* wurtzite zinc(II) oxide, magnesium substituting for zinc complexed with an interstitial lithium atom, charge +1, Cs symmetry, atom: the defect's Mg, with 4 O as neighbours: r²SCAN on-site force constant along the stiffest axis (all other atoms fixed) 13.9 eV/Å², on-site IFC (intermediate axis, other atoms fixed) 13.2 eV/Å², minimum principal value of the onsite force-constant tensor Φ_ii (all other atoms clamped) 12.4 eV/Å²
* cubic yttria, hafnium substituting for yttrium complexed with silicon substituting for yttrium, charge -1, C1 symmetry, atom: the defect's Si, with 2 O as neighbours: r²SCAN on-site force constant along the stiffest axis (all other atoms fixed) 24.6 eV/Å², on-site IFC (intermediate axis, other atoms fixed) 17.9 eV/Å², minimum principal value of the onsite force-constant tensor Φ_ii (all other atoms clamped) 4.74 eV/Å²
* 4H-silicon carbide, magnesium substituting for silicon complexed with the carbon vacancy, 4H polytype, charge -1, Cs symmetry, atom: the defect's Mg, with 3 C as neighbours: r²SCAN on-site force constant along the stiffest axis (all other atoms fixed) 13.6 eV/Å², on-site IFC (intermediate axis, other atoms fixed) 11.7 eV/Å², minimum principal value of the onsite force-constant tensor Φ_ii (all other atoms clamped) 6.40 eV/Å²
* monoclinic ZrO2 (P21/c), Si on Zr's site next to a vacancy of O, charge +2, at a 4-fold site of O and a 3-fold site of O, C1 symmetry, atom: the defect's Si, with 4 O as neighbours: r²SCAN on-site force constant along the stiffest axis (all other atoms fixed) 37.2 eV/Å², on-site IFC (intermediate axis, other atoms fixed) 34.5 eV/Å², minimum principal value of the onsite force-constant tensor Φ_ii (all other atoms clamped) 30.4 eV/Å²